Calculated properties

Crystal	Symmetry	System	lab value	Method	Result
TaTi3Si4	Pmmm	As substituting for Si (site 2 of 2), 25% As	-	GGA-PBEsol	unit-cell parameter a 3.551 angstrom; b-axis length 4.569 angstrom; unit-cell parameter c 7.386 angstrom; average bond length at the dopant site (12 nearest neighbors) 2.806 angstrom; relative change in volume per atom 3.414 %
diamond cubic Si	Fd-3m	-	smallest direct gap = 3.3 eV (diamond, 300 K)	HSE06 hybrid DFT	calculated lowest direct band-gap energy E_dir 3.349 eV